According to DFT (r2SCAN), the (100) surface of YSb5O14 [Pnma] has a surface energy of 0.7 J/m².
According to DFT (r2SCAN), a (001)-oriented ZnNi3B2 surface [C2/m] (spin polarization neglected) has a surface energy of 1.9 J/m².
According to DFT (r2SCAN), a (001)-oriented Fe$_3$Zn$_5$ surface [P4/mmm, No. 123] has a surface energy of 1.0 J/m².
According to r2SCAN+rVV10, a (001)-oriented KSb$_2$Se$_4$ surface [P$\bar{1}$, No. 2] has a surface energy of 0.3 J/m².
According to DFT (r2SCAN), the (310) surface of Cd5Al2Te8 [I-4m2] (remark: perhaps lowered by a distortion) has a surface energy of 0.4 J/m².
At the r2SCAN+rVV10 level, the (201) surface of CoAl6 [Cmcm] (no spin) (remark: perhaps lowered by a distortion) shows a surface energy of 1.2 J/m².
At the DFT (r2SCAN) level, a (101)-oriented calcium metastannate surface [Pnma, No. 62] shows a surface energy of 1.4 J/m².
According to DFT (r2SCAN), the (-112) surface of Sc2Zr5O13 [P1] has a surface energy of 1.1 J/m².
According to DFT (r2SCAN), a (131)-oriented Ti$_3$Ta$_2$B$_6$ surface [Cmmm, No. 65] has a surface energy of 3.2 J/m².
At the r2SCAN+rVV10 level, a (103)-oriented BeCdSn$_2$As$_4$ surface [I$\bar{4}$2m, No. 121] shows a surface energy of 0.9 J/m².
At the r2SCAN+rVV10 level, a (110)-oriented Zn$_2$GeSe$_4$ surface [I$\bar{4}$, No. 82] shows a surface energy of 0.8 J/m².
According to r2SCAN+rVV10, a (010)-oriented LiSn$_2$Te$_3$ surface [Immm, No. 71] has a surface energy of 0.4 J/m².